Computed values

| Compound | System | Theory | Remark | Result |
|---|---|---|---|---|
| 2H-MoSe2 (P63/mmc) with Cl on 6.25% of the Se sites (2.0×10²¹ cm⁻³) | bulk layered crystal, periodic array of neutral dopants, at the undoped r2SCAN+rVV10 lattice, no spin-orbit coupling | TASK on r2SCAN+rVV10 geometries | not checked against measurements; its carriers are neither clearly free nor bound | shift of the valence band maximum on doping, referenced to the host atomic cores -0.057 eV; Bloch spectral weight of the VB edge 97 %; atom-projected weight of Cl at the valence band edge EV 0.5 %; spin splitting at the top of the valence band (E_minority − E_majority) 0.087 eV |
| SnO₂ (tetragonal, P42/mnm) with 6.25% W occupancy of the Sn site (1.7×10²¹ cm⁻³) | neutral dopants arranged periodically, fixed undoped r2SCAN cell, without spin-orbit interaction | LAK on r2SCAN geometries | not checked against measurements; dopant states pin the Fermi level, so the carrier count is an estimate | shift of the valence band maximum on doping, referenced to the host atomic cores -0.019 eV; Bloch spectral weight of the VB edge 100 %; atom-projected weight of W at the valence band edge EV 0.0 %; spin splitting at the top of the valence band (E_minority − E_majority) 0.006 eV; ΔE_CBM (doped minus undoped, host cores aligned) 0.162 eV; CBM spectral weight 91 % |
| crystalline InGaZnO₄ (R3m) containing 7.7×10²⁰ cm⁻³ of substitutional Zr on 6.25% of the In positions | Ga and Zn ordered into separate layers, periodic impurities in the neutral charge state, lattice vectors from r2SCAN before doping, SOC off | TASK on r2SCAN geometries | not checked against measurements | shift of the valence band maximum on doping, referenced to the host atomic cores -0.005 eV; Bloch spectral weight of the VB edge 98 %; atom-projected weight of Zr at the valence band edge EV 0.0 %; ΔE_CBM (doped minus undoped, host cores aligned) 0.008 eV; CBM spectral weight 98 %; Zr-projected weight of the conduction-band edge 0.4 % |
| Sn-substituted Si₃Ge (P-4m2, 3.12% of Ge atoms replaced, dopant density 3.8×10²⁰ cm⁻³) | ordered alloy, neutral dopants in a periodic supercell, undoped r2SCAN lattice parameters, without SOC | r2SCAN meta-GGA | not checked against measurements | shift of the valence band maximum on doping, referenced to the host atomic cores 0.016 eV; Bloch spectral weight of the VB edge 99 %; atom-projected weight of Sn at the valence band edge EV 2.1 %; ΔE_CBM (doped minus undoped, host cores aligned) -0.004 eV; CBM spectral weight 100 %; Sn-projected weight of the conduction-band edge 1.4 % |
| hexagonal GaN (P63mc) in which Mg substitutes for 2.08% of the Ga (dopant concentration 9.2×10²⁰ cm⁻³) | neutral dopants arranged periodically, fixed undoped r2SCAN cell, without spin-orbit interaction | HSE06 on r2SCAN geometries | not checked against measurements | shift of the valence band maximum on doping, referenced to the host atomic cores 0.098 eV; Bloch spectral weight of the VB edge 97 %; atom-projected weight of Mg at the valence band edge EV 0.3 %; ΔE_CBM (doped minus undoped, host cores aligned) 0.076 eV; CBM spectral weight 99 %; Mg-projected weight of the conduction-band edge 0.2 % |
| SiGe (F-43m) with In on 3.7% of the Ge sites (8.7×10²⁰ cm⁻³) | ordered alloy, periodic array of neutral dopants, at the undoped r2SCAN lattice, no spin-orbit coupling | HSE06 on r2SCAN geometries | not checked against measurements | shift of the valence band maximum on doping, referenced to the host atomic cores 0.263 eV; Bloch spectral weight of the VB edge 83 %; atom-projected weight of In at the valence band edge EV 8.6 %; ΔE_CBM (doped minus undoped, host cores aligned) 0.062 eV; CBM spectral weight 97 %; In-projected weight of the conduction-band edge 1.6 % |
| P-4m2 Si₃Ge doped with 1.5×10²¹ cm⁻³ As (4.17% of the Si sites) | ordered alloy, periodic array of neutral dopants, site beside 2 Si and 2 Ge, at the undoped r2SCAN lattice, site symmetry mm2, no spin-orbit coupling | HSE06 on r2SCAN geometries | not checked against measurements; another form is close in energy, and other methods may prefer it | shift of the valence band maximum on doping, referenced to the host atomic cores -0.097 eV; Bloch spectral weight of the VB edge 98 %; atom-projected weight of As at the valence band edge EV 3.1 %; ΔE_CBM (doped minus undoped, host cores aligned) -0.110 eV; CBM spectral weight 99 %; As-projected weight of the conduction-band edge 2.9 % |
| Si3Ge (P-4m2) with N on 12.5% of the Ge sites (1.5×10²¹ cm⁻³) | ordered alloy, periodic array of neutral dopants, at the undoped r2SCAN lattice, site symmetry m, no spin-orbit coupling | LAK on r2SCAN geometries | not checked against measurements; another form is close in energy, and other methods may prefer it | shift of the valence band maximum on doping, referenced to the host atomic cores -0.074 eV; Bloch spectral weight of the VB edge 80 %; atom-projected weight of N at the valence band edge EV 3.2 %; spin splitting at the top of the valence band (E_minority − E_majority) -0.023 eV; ΔE_CBM (doped minus undoped, host cores aligned) -0.107 eV; CBM spectral weight 51 % |
| SiGe (F-43m) with Bi replacing 1.56% of the Ge atoms (3.7×10²⁰ cm⁻³) | ordered alloy, neutral dopants in a periodic supercell, undoped r2SCAN lattice parameters, without SOC | HSE06 on r2SCAN geometries | not checked against measurements | shift of the valence band maximum on doping, referenced to the host atomic cores -0.015 eV; Bloch spectral weight of the VB edge 100 %; atom-projected weight of Bi at the valence band edge EV 1.1 %; ΔE_CBM (doped minus undoped, host cores aligned) -0.056 eV; CBM spectral weight 95 %; Bi-projected weight of the conduction-band edge 3.6 % |
| 3C-SiC (F-43m) with Te on 3.12% of the C sites (1.5×10²¹ cm⁻³) | periodic array of neutral dopants, at the undoped r2SCAN lattice, no spin-orbit coupling | r2SCAN meta-GGA | not checked against measurements | shift of the valence band maximum on doping, referenced to the host atomic cores 0.052 eV; Bloch spectral weight of the VB edge 88 %; atom-projected weight of Te at the valence band edge EV 11 %; ΔE_CBM (doped minus undoped, host cores aligned) -0.215 eV; CBM spectral weight 97 %; Te-projected weight of the conduction-band edge 4.3 % |
| SiGe (F-43m) with C on 1.56% of the Si sites (3.7×10²⁰ cm⁻³) | ordered alloy, periodic array of neutral dopants, at the undoped r2SCAN lattice, no spin-orbit coupling | r2SCAN meta-GGA | not checked against measurements | shift of the valence band maximum on doping, referenced to the host atomic cores -0.003 eV; Bloch spectral weight of the VB edge 99 %; atom-projected weight of C at the valence band edge EV 0.7 %; ΔE_CBM (doped minus undoped, host cores aligned) -0.007 eV; CBM spectral weight 96 %; C-projected weight of the conduction-band edge 1.8 % |
| SiGe (F-43m) with Ga replacing 1.56% of the Si atoms (3.7×10²⁰ cm⁻³) | ordered alloy, neutral dopants in a periodic supercell, undoped r2SCAN lattice parameters, without SOC | LAK on r2SCAN geometries | not checked against measurements | shift of the valence band maximum on doping, referenced to the host atomic cores 0.080 eV; Bloch spectral weight of the VB edge 94 %; atom-projected weight of Ga at the valence band edge EV 2.8 %; ΔE_CBM (doped minus undoped, host cores aligned) 0.030 eV; CBM spectral weight 99 %; Ga-projected weight of the conduction-band edge 0.4 % |
| ZnO (space group P63mc) doped with 1.2×10²¹ cm⁻³ In (2.78% of the Zn sublattice) | neutral dopants arranged periodically, fixed undoped r2SCAN cell, without spin-orbit interaction | HSE06 on r2SCAN geometries | not checked against measurements | shift of the valence band maximum on doping, referenced to the host atomic cores -0.024 eV; Bloch spectral weight of the VB edge 95 %; atom-projected weight of In at the valence band edge EV 0.1 %; ΔE_CBM (doped minus undoped, host cores aligned) -0.266 eV; CBM spectral weight 98 %; In-projected weight of the conduction-band edge 6.0 % |
| 1.56 at.% Sn-substituted Si (Fd-3m, impurity density 7.7×10²⁰ cm⁻³) | neutral dopants arranged periodically, fixed undoped r2SCAN cell, without spin-orbit interaction | TASK on r2SCAN geometries | not checked against measurements | shift of the valence band maximum on doping, referenced to the host atomic cores 0.040 eV; Bloch spectral weight of the VB edge 98 %; atom-projected weight of Sn at the valence band edge EV 4.5 %; ΔE_CBM (doped minus undoped, host cores aligned) -0.002 eV; CBM spectral weight 98 %; Sn-projected weight of the conduction-band edge 2.1 % |
| Si-substituted β-Ga₂O₃ (C2/m, Si on Ga sites, Si/(Si+Ga) = 8.33 at.%, 3.2×10²¹ cm⁻³) | neutral impurity under periodic boundary conditions, site surrounded by 4 O, cell held at the undoped r2SCAN lattice, without spin-orbit coupling | LAK on r2SCAN geometries | not checked against measurements | shift of the valence band maximum on doping, referenced to the host atomic cores -0.085 eV; Bloch spectral weight of the VB edge 87 %; atom-projected weight of Si at the valence band edge EV 0.2 %; ΔE_CBM (doped minus undoped, host cores aligned) -0.120 eV; CBM spectral weight 98 %; Si-projected weight of the conduction-band edge 2.5 % |
| GaAs (F-43m) with Se replacing 1.56% of the As atoms (3.4×10²⁰ cm⁻³) | neutral dopants arranged periodically, fixed undoped r2SCAN cell, without spin-orbit interaction | LAK on r2SCAN geometries | not checked against measurements | shift of the valence band maximum on doping, referenced to the host atomic cores -0.033 eV; Bloch spectral weight of the VB edge 99 %; atom-projected weight of Se at the valence band edge EV 0.6 %; ΔE_CBM (doped minus undoped, host cores aligned) -0.081 eV; CBM spectral weight 88 %; Se-projected weight of the conduction-band edge 2.3 % |
| In₂O₃:Zr (Ia-3, [Zr] = 9.5×10²⁰ cm⁻³, 3.12% of In sites) | neutral dopant in a periodic supercell, site coordinated by 6 O, undoped r2SCAN lattice parameters, site symmetry 2, without SOC | r2SCAN meta-GGA | not checked against measurements; another form is close in energy, and other methods may prefer it | shift of the valence band maximum on doping, referenced to the host atomic cores -0.052 eV; Bloch spectral weight of the VB edge 95 %; atom-projected weight of Zr at the valence band edge EV 0.1 %; ΔE_CBM (doped minus undoped, host cores aligned) 0.048 eV; CBM spectral weight 97 %; Zr-projected weight of the conduction-band edge 0.5 % |
| hexagonal ZnO (P63mc) in which Nb substitutes for 2.08% of the Zn (dopant concentration 8.8×10²⁰ cm⁻³) | periodic array of neutral dopants, at the undoped r2SCAN lattice, site symmetry m, no spin-orbit coupling | r2SCAN meta-GGA | not checked against measurements; another form is close in energy, and other methods may prefer it | shift of the valence band maximum on doping, referenced to the host atomic cores -0.013 eV; Bloch spectral weight of the VB edge 86 %; atom-projected weight of Nb at the valence band edge EV 0.1 %; spin splitting at the top of the valence band (E_minority − E_majority) 0.001 eV; ΔE_CBM (doped minus undoped, host cores aligned) -0.038 eV; CBM spectral weight 98 % |
| InP (F-43m) with Be on 1.56% of the In sites (3.1×10²⁰ cm⁻³) | periodic array of neutral dopants, at the undoped r2SCAN+rVV10 lattice, no spin-orbit coupling | TASK on r2SCAN geometries | not checked against measurements | shift of the valence band maximum on doping, referenced to the host atomic cores 0.024 eV; Bloch spectral weight of the VB edge 99 %; atom-projected weight of Be at the valence band edge EV 0.2 %; ΔE_CBM (doped minus undoped, host cores aligned) 0.021 eV; CBM spectral weight 100 %; Be-projected weight of the conduction-band edge 0.3 % |
| 2H-MoSe₂ (P63/mmc) with 12.5% of the Mo atoms replaced by V (2.0×10²¹ cm⁻³) | layered bulk, neutral dopants in a periodic supercell, undoped r2SCAN+rVV10 lattice parameters, without SOC | TASK on r2SCAN+rVV10 geometries | not checked against measurements | shift of the valence band maximum on doping, referenced to the host atomic cores 0.227 eV; Bloch spectral weight of the VB edge 79 %; atom-projected weight of V at the valence band edge EV 20 %; spin splitting at the top of the valence band (E_minority − E_majority) 0.270 eV; ΔE_CBM (doped minus undoped, host cores aligned) 0.075 eV; CBM spectral weight 94 % |
| Si (Fd-3m) with As on 1.85% of the Si sites (9.2×10²⁰ cm⁻³) | periodic array of neutral dopants, at the undoped r2SCAN lattice, no spin-orbit coupling | HSE06 on r2SCAN geometries | not checked against measurements | shift of the valence band maximum on doping, referenced to the host atomic cores -0.057 eV; Bloch spectral weight of the VB edge 99 %; atom-projected weight of As at the valence band edge EV 1.7 %; ΔE_CBM (doped minus undoped, host cores aligned) -0.086 eV; CBM spectral weight 95 %; As-projected weight of the conduction-band edge 4.3 % |
| InGaZnO4 (R3m) with Zr on 25% of the Ga sites (3.1×10²¹ cm⁻³) | crystal with Ga and Zn in separate layers, periodic array of neutral dopants, at the undoped r2SCAN lattice, no spin-orbit coupling | LAK on r2SCAN geometries | not checked against measurements | shift of the valence band maximum on doping, referenced to the host atomic cores -0.145 eV; Bloch spectral weight of the VB edge 94 %; atom-projected weight of Zr at the valence band edge EV 0.6 %; ΔE_CBM (doped minus undoped, host cores aligned) 0.102 eV; CBM spectral weight 91 %; Zr-projected weight of the conduction-band edge 1.7 % |
| InAs:Ga (F-43m, [Ga] = 1.1×10²¹ cm⁻³, 6.25% of the In sublattice) | periodically repeated neutral impurity, at the pure host's r2SCAN+rVV10 lattice constants, SOC not included | LAK on r2SCAN geometries | not checked against measurements | shift of the valence band maximum on doping, referenced to the host atomic cores -0.010 eV; Bloch spectral weight of the VB edge 99 %; atom-projected weight of Ga at the valence band edge EV 1.1 %; ΔE_CBM (doped minus undoped, host cores aligned) -0.067 eV; CBM spectral weight 99 %; Ga-projected weight of the conduction-band edge 3.9 % |
| Ga-substituted 3C-SiC (F-43m, 1.56% of the Si sublattice, dopant concentration 7.6×10²⁰ cm⁻³) | neutral dopants arranged periodically, fixed undoped r2SCAN cell, without spin-orbit interaction | r2SCAN meta-GGA | not checked against measurements | shift of the valence band maximum on doping, referenced to the host atomic cores 0.106 eV; Bloch spectral weight of the VB edge 81 %; atom-projected weight of Ga at the valence band edge EV 4.4 %; ΔE_CBM (doped minus undoped, host cores aligned) 0.054 eV; CBM spectral weight 99 %; Ga-projected weight of the conduction-band edge 1.0 % |